Computed values

r2SCAN meta-GGA predicts that a self-localized hole in NaVO<sub>2</sub>F<sub>2</sub> (P2<sub>1</sub>, monoclinic) has a trapping energy of 0.88 eV, a level above valence band of 2.15 eV, a distortion energy of 1.27 eV and a hopping barrier of 0.18 eV.

r²SCAN+rVV10 predicts that a self-trapped hole in SrBi2O4 (C2/m) has a trapping energy of 0.41 eV, a level above valence band of 1.19 eV, a distortion energy of 0.78 eV and a hopping barrier of 0.18 eV.

r2SCAN meta-GGA predicts that a self-trapped hole in YAlF6 (Fm-3m) has a trapping energy of 1.68 eV, a level above valence band of 4.11 eV, a distortion energy of 2.43 eV and a hopping barrier of 0.35 eV.

r2SCAN meta-GGA gives an excess electron self-trapped as a small polaron in ZnSiAsP (I2<sub>1</sub>2<sub>1</sub>2<sub>1</sub>, orthorhombic) (remark: no self-trapped carrier was found) a trapping energy of 0.00 eV.

r2SCAN meta-GGA gives a self-localized hole in delafossite CuRhO<sub>2</sub> (R-3m, rhombohedral) (remark: no self-trapped carrier was found) a trapping energy of 0.00 eV.

r²SCAN+rVV10 predicts that a self-trapped electron in MgBeSn2As4 (I-4) (remark: no self-trapped carrier was found) has a trapping energy of 0.00 eV.

r²SCAN+rVV10 gives a self-localized hole in LaGaTe<sub>2</sub> (P2<sub>1</sub>/m, monoclinic) (remark: no self-trapped carrier was found) a trapping energy of 0.00 eV.

r2SCAN meta-GGA predicts that a self-trapped electron in MgZn3O4 (Pmn21) (remark: no self-trapped carrier was found) has a trapping energy of 0.00 eV.